{"formula": "HfZrSn2S8", "sg": "Pm", "case": "ultrathin sheet, number of layers: 2", "xc": "HSE06@PBE", "electron affinity [eV]": 5.00}